{"formula": "Cu", "sg": "Fm-3m", "case": "cleavage through a sheet of Ag on Cu sites in the (111) plane, 9.04 Ag per nm² or 1 per 2 primitive cells of the plane, neutral cell, cut between atomic planes 2.06 Å apart", "xc": "RPBE on rescaled r2SCAN geometries", "remark": "the same calculation in r2SCAN missed its lab check", "segregation energy per Ag atom from the bulk to the relaxed fracture surface (negative for an embrittler) [eV]": -0.41, "relative change in relaxed work of separation with respect to the pure crystal [%]": -25.6}